Within DFT-r2SCAN, VCr$_3$W$_2$ (Amm2, no. 38) is found to have a mass per unit volume of 12.05 g cm⁻³, an average nearest-neighbour interatomic distance of 2.545 angstrom, an a-axis length of 4.212 angstrom, a cell parameter along the b axis of 4.214 angstrom, a c of 8.921 angstrom and a mean separation ⟨d⟩ between vanadium and its 8 closest neighbors of 2.574 angstrom.
Within DFT-r2SCAN, Cs3Rb2AuSb2 (R-3m) is found to have a mass per unit volume of 4.832 g cm⁻³, an average nearest-neighbour interatomic distance of 3.371 angstrom, an a-axis length of 6.356 angstrom, a c of 29.76 angstrom and an average of the 2 shortest interatomic distances from the Au site of 2.670 angstrom.
VFeSb (F-43m) (-0.8% biaxial strain in the (001) plane) was studied in DFT-PBEsol, where its mass per unit volume equals 8.181 g cm⁻³, its average nearest-neighbour interatomic distance equals 2.470 angstrom, its minimum first-shell distance around V equals 2.470 angstrom, its first-shell V bond distance (max.) equals 2.470 angstrom and its ε$_{zz}$ (z normal to the (001) plane) equals 0.621 %.
Within r2SCAN+rVV10, HfMoSe2Te2 (P-3m1) is found to have a mass per unit volume of 7.536 g cm⁻³, an average nearest-neighbour interatomic distance of 2.699 angstrom, an a-axis length of 3.649 angstrom, a c of 13.14 angstrom and an average of the 6 shortest interatomic distances from the Mo site of 2.749 angstrom.
Within DFT-r2SCAN, AlLaSn (P63/mmc) is found to have a mass per unit volume of 5.862 g cm⁻³, an average nearest-neighbour interatomic distance of 2.911 angstrom, an a-axis length of 4.571 angstrom, a c of 8.912 angstrom and an average of the 3 shortest interatomic distances from the Al site of 2.639 angstrom.
BaSrCa2O2Se2 (P3m1) was studied in DFT-HSE06, where its mass per unit volume equals 3.908 g cm⁻³, its average nearest-neighbour interatomic distance equals 2.422 angstrom, its a-axis length equals 4.268 angstrom, its c equals 13.34 angstrom and its average of the 3 shortest interatomic distances from the Se site equals 2.809 angstrom.
Within DFT-r2SCAN, MgAg$_2$Te$_2$ (P$\bar{3}$m1, no. 164) is found to have a mass per unit volume of 6.523 g cm⁻³, an average nearest-neighbour interatomic distance of 2.879 angstrom, an a-axis length of 4.407 angstrom, a c of 7.495 angstrom and an average of the 6 shortest interatomic distances from the Mg site of 3.001 angstrom.
Ca$_2$Cu$_3$Si (R$\bar{3}$m, no. 166) was studied in DFT-r2SCAN, where its mass per unit volume equals 4.879 g cm⁻³, its average nearest-neighbour interatomic distance equals 2.723 angstrom, its a-axis length equals 5.320 angstrom, its c equals 12.45 angstrom and its average of the 12 shortest interatomic distances from the Cu site equals 2.847 angstrom.
Within DFT-r2SCAN, Sr$_5$Mg (P$\bar{6}$m2, no. 187) is found to have a mass per unit volume of 2.479 g cm⁻³, an average nearest-neighbour interatomic distance of 3.956 angstrom, an a-axis length of 4.280 angstrom, a c of 19.52 angstrom and an average of the 12 shortest interatomic distances from the Sr site of 4.233 angstrom.
Within DFT-r2SCAN, Cd$_5$S$_2$SeTe$_2$ (R3m, no. 160) is found to have a mass per unit volume of 5.349 g cm⁻³, an average nearest-neighbour interatomic distance of 2.647 angstrom, an a-axis length of 4.387 angstrom, a c of 53.68 angstrom and an average of the 4 shortest interatomic distances from the Cd site of 2.691 angstrom.
Within DFT-r2SCAN, B7P2As3Sb2 (R3m) is found to have a mass per unit volume of 5.011 g cm⁻³, an average nearest-neighbour interatomic distance of 2.047 angstrom, an a-axis length of 3.434 angstrom, a c of 58.97 angstrom and an average of the 4 shortest interatomic distances from the B site of 2.106 angstrom.
Ru$_3$InSiGe (I4/mmm, no. 139) was studied in DFT-PBEsol, where its mass per unit volume equals 10.25 g cm⁻³, its average nearest-neighbour interatomic distance equals 2.563 angstrom, its a-axis length equals 4.213 angstrom, its c equals 18.94 angstrom and its average of the 14 shortest interatomic distances from the In site equals 2.922 angstrom.
Within DFT-PBEsol, HfTiMo$_6$ (Cmmm, no. 65) is found to have a mass per unit volume of 10.56 g cm⁻³, an average nearest-neighbour interatomic distance of 2.717 angstrom, an a-axis length of 6.322 angstrom, a cell parameter along the b axis of 8.952 angstrom, a c of 4.456 angstrom and a mean radius of the first coordination shell around the molybdenum site of 2.821 angstrom.
Within DFT-r2SCAN, Ga$_2$BiPO$_8$ (Cmmm, no. 65) is found to have a mass per unit volume of 6.993 g cm⁻³, an average nearest-neighbour interatomic distance of 1.833 angstrom, an a-axis length of 6.256 angstrom, a cell parameter along the b axis of 6.427 angstrom, a c of 5.994 angstrom and an average of the 6 shortest interatomic distances from the P site of 1.737 angstrom.
CaH$_4$O$_2$BrCl (Imm2, no. 44) was studied in DFT-PBEsol, where its mass per unit volume equals 2.020 g cm⁻³, its average nearest-neighbour interatomic distance equals 1.406 angstrom, its a-axis length equals 4.138 angstrom, its cell parameter along the b axis equals 8.906 angstrom, its c equals 8.543 angstrom and its average of the 2 shortest interatomic distances from the Ca site equals 2.291 angstrom.
ScAsSe3 (P21/m) was studied in DFT-r2SCAN, where its mass per unit volume equals 4.764 g cm⁻³, its average nearest-neighbour interatomic distance equals 2.640 angstrom, its a-axis length equals 6.801 angstrom, its cell parameter along the b axis equals 3.828 angstrom, its c equals 9.808 angstrom and its β angle of the conventional unit cell equals 103.1 deg.
Within DFT-r2SCAN, Zr$_4$CuPdAs$_6$ (I$\bar{4}$2m, no. 121) is found to have a mass per unit volume of 7.288 g cm⁻³, an average nearest-neighbour interatomic distance of 2.705 angstrom, an a-axis length of 5.266 angstrom, a c of 16.18 angstrom, a mean separation ⟨d⟩ between palladium and its 8 closest neighbors of 2.762 angstrom and a mean separation ⟨d⟩ between copper and its 8 closest neighbors of 2.769 angstrom.
Co4Al2InGe (Pmmm) was studied in DFT-r2SCAN, where its mass per unit volume equals 7.972 g cm⁻³, its average nearest-neighbour interatomic distance equals 2.457 angstrom, its a-axis length equals 2.938 angstrom, its cell parameter along the b axis equals 4.134 angstrom, its c equals 8.182 angstrom and its mean separation ⟨d⟩ between aluminum and its 14 closest neighbors equals 2.696 angstrom.
Within DFT-r2SCAN, LiAlSe2 (lithium aluminum diselenide) (P-3m1, #164) is found to have a mass per unit volume of 4.275 g cm⁻³, an average nearest-neighbour interatomic distance of 2.611 angstrom, an a-axis length of 3.686 angstrom, a c of 6.334 angstrom and an average of the 6 shortest interatomic distances from the Se site of 2.655 angstrom.
Within DFT-r2SCAN, YScW$_{10}$ (C2/m, no. 12) is found to have a mass per unit volume of 16.25 g cm⁻³, an average nearest-neighbour interatomic distance of 2.727 angstrom, an a-axis length of 9.026 angstrom, a cell parameter along the b axis of 9.113 angstrom, a c of 5.395 angstrom and a β angle of the conventional unit cell of 114.7 deg.
Within DFT-r2SCAN, IrPd$_3$Cu$_4$ (P4/mmm, no. 123) is found to have a mass per unit volume of 12.06 g cm⁻³, an average nearest-neighbour interatomic distance of 2.617 angstrom, an a-axis length of 2.719 angstrom, a c of 14.27 angstrom and a mean radius of the first coordination shell around the copper site of 2.725 angstrom.
Within DFT-r2SCAN, NbNS (Immm, no. 71) is found to have a mass per unit volume of 5.314 g cm⁻³, an average nearest-neighbour interatomic distance of 2.066 angstrom, an a-axis length of 3.294 angstrom, a cell parameter along the b axis of 4.836 angstrom, a c of 10.90 angstrom and an average of the 6 shortest interatomic distances from the N site of 2.253 angstrom.
In the lab, GeSe (Pnma) shows a density of 5.6 g/cm³. GeSe (Cmcm, no. 63) was studied in r2SCAN+rVV10, where its mass per unit volume equals 4.802 g cm⁻³, its average nearest-neighbour interatomic distance equals 2.381 angstrom, its a-axis length equals 3.615 angstrom, its c equals 4.168 angstrom and its average of the 4 shortest interatomic distances from the Ge site equals 2.433 angstrom.
Within DFT-HSE06, Mg$_2$Zn$_5$S$_7$ (R3m, no. 160) is found to have a mass per unit volume of 3.434 g cm⁻³, an average nearest-neighbour interatomic distance of 2.360 angstrom, an a-axis length of 3.881 angstrom, a c of 66.71 angstrom and an average of the 4 shortest interatomic distances from the Zn site of 2.363 angstrom.
As measured, Ba3SiS5 (Pnma) has a density of 4.04 g/cm³ (X-ray diffraction). Ba$_3$SiS$_5$ (I4/mcm, no. 140) was studied in DFT-r2SCAN, where its mass per unit volume equals 4.090 g cm⁻³, its average nearest-neighbour interatomic distance equals 2.597 angstrom, its a-axis length equals 8.498 angstrom, its c equals 13.50 angstrom and its mean radius of the first coordination shell around the sulfur site equals 2.788 angstrom.
Within DFT-HSE06, Cu$_4$Zn$_2$Si$_2$Se$_7$S (Pm, no. 6) is found to have a mass per unit volume of 5.041 g cm⁻³, an average nearest-neighbour interatomic distance of 2.305 angstrom, an a-axis length of 6.421 angstrom, a cell parameter along the b axis of 7.735 angstrom, a c of 6.804 angstrom and a β angle of the conventional unit cell of 90.01 deg.
Within DFT-r2SCAN, LaCu$_2$SiAs (I4mm, no. 107) is found to have a mass per unit volume of 6.921 g cm⁻³, an average nearest-neighbour interatomic distance of 2.544 angstrom, an a-axis length of 4.214 angstrom, a c of 9.968 angstrom and an average of the 4 shortest interatomic distances from the Cu site of 2.462 angstrom.
Mg$_2$CdZn$_2$Se$_5$ (Imm2, no. 44) was studied in DFT-r2SCAN, where its mass per unit volume equals 4.505 g cm⁻³, its average nearest-neighbour interatomic distance equals 2.518 angstrom, its a-axis length equals 4.139 angstrom, its cell parameter along the b axis equals 4.143 angstrom, its c equals 29.52 angstrom and its average of the 4 shortest interatomic distances from the Se site equals 2.544 angstrom.
Na$_2$InGaH$_4$ (Amm2, no. 38) was studied in DFT-r2SCAN, where its mass per unit volume equals 3.016 g cm⁻³, its average nearest-neighbour interatomic distance equals 1.893 angstrom, its a-axis length equals 4.578 angstrom, its cell parameter along the b axis equals 4.978 angstrom, its c equals 11.34 angstrom and its average of the 6 shortest interatomic distances from the Na site equals 2.529 angstrom.
In experiments on YAgTe2 (trigonal, CuScS2 type, P3m1), the density is 6.6 g/cm³ (X-ray). YAgTe$_2$ (P2/m, no. 10) was studied in DFT-r2SCAN, where its mass per unit volume equals 5.931 g cm⁻³, its average nearest-neighbour interatomic distance equals 2.879 angstrom, its a-axis length equals 7.354 angstrom, its cell parameter along the b axis equals 4.463 angstrom, its c equals 7.711 angstrom and its β angle of the conventional unit cell equals 90.88 deg.
BaAg$_2$P$_2$ (I4/mmm, no. 139) was studied in DFT-r2SCAN, where its mass per unit volume equals 6.445 g cm⁻³, its average nearest-neighbour interatomic distance equals 2.675 angstrom, its a-axis length equals 4.526 angstrom, its c equals 10.44 angstrom and its average of the 4 shortest interatomic distances from the Ag site equals 2.694 angstrom.
Within DFT-HSE06, PbCd$_5$Te$_6$ (R3, no. 146) is found to have a mass per unit volume of 5.706 g cm⁻³, an average nearest-neighbour interatomic distance of 2.857 angstrom, an a-axis length of 8.224 angstrom, a c of 22.88 angstrom and an average of the 4 shortest interatomic distances from the Te site of 2.898 angstrom.